{"formula": "TiZrBi", "sg": "I4/mmm", "xc": "WC", "average volume per atom [Å3/atom]": 22}
{"formula": "W₂Ru₂CuAl₃", "sg": "P4mm", "xc": "DFT (PBEsol)", "wavenumber of the lowest-lying optical phonon at the Brillouin zone centre (negative if imaginary) [cm-1]": 106.4, "phonon-limited basal-plane resistivity at 300 K [μΩ·cm]": 43.66, "c-axis electron-phonon resistivity at 300 K [μΩ·cm]": 78.61, "λ_ep": 0.703, "electron MFP at 300 K [nm]": 2.673}
{"formula": "Na3BrF2", "sg": "P-3m1", "xc": "HSE06+BSE", "n(589 nm) with excitonic effects": 1.684}
{"formula": "HfZrMo₂Si₂", "sg": "Cm", "xc": "rMS-RPBEl", "average volume per atom [Å3/atom]": 16}
{"formula": "Y₂Sc₂Si₂N", "sg": "I4/mmm", "xc": "r2SCAN meta-GGA", "heat of formation [eV atom⁻¹]": -1.3}
{"formula": "SnSi7", "sg": "Cm", "case": "-0.8% biaxial strain in the (001) plane", "xc": "evGW0@r2SCAN", "theoretical minimum direct energy gap [eV]": 1.131}
{"formula": "RbNaTl₂BrCl₃", "sg": "Pm", "xc": "PET-OMAD-S (machine-learned potential)", "G_H [GPa]": 7.47, "Young's modulus E in the Hill approximation [GPa]": 19.52, "isotropic Poisson ratio (VRH)": 0.305, "polycrystalline longitudinal sound velocity [km s⁻¹]": 2.396, "transverse wave speed c_T in a polycrystalline solid [km s⁻¹]": 1.268, "Debye characteristic temperature from elastic data [K]": 133.7}
{"formula": "Sr₂AuO₂I", "sg": "R-3m", "xc": "DFT (PBEsol)", "remark": "doubtful", "hole effective mass (harmonic mean over directions) [m_e]": 6.011}
{"formula": "Mg₄Rh₃Cu", "sg": "R-3m", "xc": "optB88-vdW", "average DOS within approximately ±0.2 eV of the Fermi level [states/eV per atom]": 0.347}
{"formula": "Y₂ZnSi", "sg": "Amm2", "case": "on the lattice of Y2ZnAl", "xc": "r2SCAN meta-GGA", "theoretical energy band gap [eV]": 0.0}
{"formula": "Ti₁₀CdIn", "sg": "C2/m", "xc": "HSE06 hybrid DFT", "average volume per atom [Å3/atom]": 18}
{"formula": "ZnTiF6", "sg": "C2/m", "xc": "DFT-LDA", "electron effective mass m* [m_e]": 3.17}
{"formula": "Ti2NbV2Fe", "sg": "C2/m", "case": "-3% biaxial strain in the (100) plane", "xc": "r2SCAN meta-GGA", "strain energy E_s [meV/atom]": 23.69, "avg. in-plane stress (+ = tension) [GPa]": -8.577}
{"formula": "Mo₄Cu", "sg": "I4/m", "case": "on the lattice of Mo4Ag", "xc": "DFT (PBEsol)", "phonon-limited basal-plane resistivity at 300 K [μΩ·cm]": 57.47, "c-axis electron-phonon resistivity at 300 K [μΩ·cm]": 36.88, "λ_ep": 0.991, "electron MFP at 300 K [nm]": 2.336}
{"formula": "Ge₃C", "sg": "P3m1", "case": "-2.4% biaxial strain in the (10-10) plane", "xc": "DFT-LDA", "average volume per atom [Å3/atom]": 16}
{"formula": "CaBe₃", "sg": "P6₃/mmc", "xc": "DFT-LDA", "remark": "doubtful: it includes the strain energy of another functional's geometry", "ΔE_mix vs. P63/mmc Be and P63/mmc Ca [meV/atom]": 240.2}
{"formula": "Ba₃Ta₂O₈", "sg": "R-3m", "xc": "SevenNet-0 (machine-learned potential)", "average volume per atom [Å3/atom]": 18}
{"formula": "Pb₃ZnS₂Se₂", "sg": "R3m", "xc": "DFT-LDA", "average volume per atom [Å3/atom]": 23}
{"formula": "MgAg₂SnSe₄", "sg": "I-42m", "xc": "DFT (PBEsol)", "bulk modulus [GPa]": 52}
{"formula": "TiVMo2O6", "sg": "R3", "case": "+2.4% biaxial strain in the (0001) plane", "xc": "r2SCAN meta-GGA", "remark": "doubtful: the cells may be in different spin or electronic states, so their differences needn't come from the stated change", "wavenumber of the lowest-lying optical phonon at the Brillouin zone centre (negative if imaginary) [cm-1]": 125.7}
{"formula": "Al₂GaP₃", "sg": "R3", "xc": "DFT (PBEsol)", "remark": "without LO-TO splitting", "ω_max(Γ) [cm-1]": 434}
{"formula": "MnGa2S3O", "sg": "P1", "xc": "r2SCAN meta-GGA", "remark": "doubtful: two programs disagree under PBEsol", "largest on-site spin moment [μB]": 4.138}
{"formula": "ZrCo₂P₂", "sg": "I4/mmm", "xc": "BLYP", "average volume per atom [Å3/atom]": 14}
{"formula": "HfNb2MoC4", "sg": "P2/m", "xc": "r2SCAN+SOC", "average volume per atom [Å3/atom]": 11}
{"formula": "NiB₄", "sg": "R-3m", "case": "-2% biaxial strain in the (0001) plane", "xc": "DFT (PBEsol)", "remark": "without LO-TO splitting", "ω_max(Γ) [cm-1]": 964}
{"formula": "BaSrPdGa", "sg": "R3m", "case": "at 4 GPa", "xc": "HSE06 hybrid DFT", "wavenumber of the lowest-lying optical phonon at the Brillouin zone centre (negative if imaginary) [cm-1]": 60.87}
{"formula": "NbAu", "sg": "Pmma", "xc": "DFT (PBEsol)", "bulk modulus [GPa]": 203}
{"formula": "Mg₂Lu₂Zr", "sg": "I4/mmm", "xc": "DFT (PBEsol)", "heat of formation [eV atom⁻¹]": 0.0}
{"formula": "Pb2CdSn3Se6", "sg": "C2/m", "xc": "DFT (PBEsol)", "average volume per atom [Å3/atom]": 26}
{"formula": "TiTa2Pt", "sg": "Ama2", "xc": "r2SCAN meta-GGA", "average volume per atom [Å3/atom]": 17}
{"formula": "TiGeTe₄", "sg": "P2₁2₁2", "xc": "DFT (PBEsol)", "heat of formation [eV atom⁻¹]": -0.3}
{"formula": "KNaTl₂O₂", "sg": "Cm", "xc": "r2SCAN meta-GGA", "lattice parameter a [angstrom]": 12.78, "b-axis length [angstrom]": 3.558, "cell length c [angstrom]": 6.046, "mass density [g/cm3]": 6.318, "average nearest-neighbour interatomic distance [angstrom]": 2.399, "interaxial angle β in the conventional cell [degrees]": 105.9}